Computed values

Within r2SCAN, tetragonal TaVP2O10 [No. 99] (at 6 GPa) is found to have an optical transition energy (median) of 6.654 eV.
Within vdW-DF3-opt2, trigonal In2Al4N5Sb [No. 156] is found to have a V/N of 14.7 A^3/atom.
orthorhombic SrAuO2 [No. 65] was studied in HSE06 (remark: doubtful), where its computed lowest direct band-gap energy E_dir equals 0.527 eV.
Within r2SCAN, Mo5V [C2/m] is found to have a density ρ of 9.613 g/cm3, a nearest-neighbor distance averaged over all atoms of 2.697 angstrom, a lattice parameter a of 9.882 angstrom, a unit-cell parameter b of 3.129 angstrom, a c-axis lattice parameter of 6.251 angstrom and a cell angle beta (conventional cell) of 108.5 degrees.
cubic Lu2Os2O7 [No. 227] was studied in r2SCAN, where its density ρ equals 10.78 g/cm3, its nearest-neighbor distance averaged over all atoms equals 2.066 angstrom, its lattice parameter a equals 10.13 angstrom and its avg. NN distance at the Os site (6 neighbors) equals 2.019 angstrom.
trigonal U2N2Te [No. 164] was studied in MACE-MPA-0 (machine-learned potential), where its G_VRH equals 59.36 GPa, its Young's modulus (Voigt–Reuss–Hill average) equals 152.1 GPa, its C11 equals 189.6 GPa, its C12 equals 84.62 GPa, its C13 equals 73.24 GPa and its C33 equals 202.4 GPa.
Within AM05, trigonal Mg3HfRh8 [No. 156] is found to have a computed energy band gap of 0.00 eV.
Ca2LuRuO6 [C2/m] was studied in HSE06, where its magnetization M equals 0.30 μB/atom.
trigonal InGaNSb [No. 156] (at 6 GPa) was studied in PBEsol, where its average DOS within approximately ±0.2 eV of the Fermi level equals 0.287 states/eV per atom.
tetragonal BaCeMn2O6 [No. 123] was studied in PBEsol, where its lattice parameter a equals 3.857 angstrom, its c-axis lattice parameter equals 7.728 angstrom, its density ρ equals 6.982 g/cm3 and its nearest-neighbor distance averaged over all atoms equals 2.073 angstrom.
triclinic C11H20N2O3 [No. 1] was studied in M06-2X, where its computed energy band gap equals 8.81 eV.
cubic CO2 [No. 225] (at 6 GPa) was studied in LDA, where its average DOS within approximately ±0.4 eV of the Fermi level equals 0.603 states/eV per atom.
Ga2O3 [Pnma] (+2.25% uniaxial strain along [100], other dimensions held) was studied in r2SCAN+D3(BJ), where its electron effective mass equals 0.26 m₀. In the lab, unstrained Ga2O3 (β, C2/m) shows an electron mass of 0.28 m_e (single crystal, approximate).
ZrMnRhGe [F-43m] was studied in HSE06, where its computed energy band gap equals 0.94 eV.
Within r2SCAN+D3(BJ), C7H5Br2NO2 [P-1] (at 4.5 GPa) is found to have a computed lowest direct band-gap energy E_dir of 2.830 eV.
Within HSE06, hexagonal PtZn2Al [No. 194] is found to have a computed energy band gap of 0.00 eV.
Lu3O [P6322] was studied in HSE06, where its average DOS within approximately ±0.2 eV of the Fermi level equals 0.787 states/eV per atom.
tetragonal Fe8GaN4 [No. 87] was studied in PBEsol, where its lattice parameter a equals 9.238 angstrom, its c-axis lattice parameter equals 2.822 angstrom, its density ρ equals 7.896 g/cm3 and its nearest-neighbor distance averaged over all atoms equals 1.899 angstrom.
tetragonal BeCd4S5 [No. 82] (+2.25% biaxial strain in the (001) plane) was studied in HSE06, where its computed energy band gap equals 2.48 eV.
orthorhombic Ti2Cl3Br3 [No. 38] was studied in r2SCAN+D3(BJ), where its V/N equals 25.8 A^3/atom.
tetragonal Nb2Rh2AlSb [No. 122] (on the lattice of Nb2Rh2InSb) was studied in r2SCAN, where its bulk modulus K equals 140 GPa.
Within MACE-MPA-0 (machine-learned potential), monoclinic Mg2ZnSn3O6 [No. 8] (remark: without LO-TO splitting) is found to have a top zone-centre optical mode of 520 cm^-1.
orthorhombic HfZrSe10 [No. 38] (-3.6% biaxial strain in the (001) plane, other dimensions held) was studied in rVV10, where its computed energy band gap equals 0.00 eV.
Within WC, tetragonal Ga8P7Sb [No. 121] (+1.6% biaxial strain in the (001) plane) is found to have a computed energy band gap of 0.97 eV.